DFT results

- Ga3AlAs3Sb (R3m, #160), under +1.2% shear between [0001] and [1-100]: GGA-PBEsol (remark: without LO-TO splitting) top optical phonon 337 cm⁻¹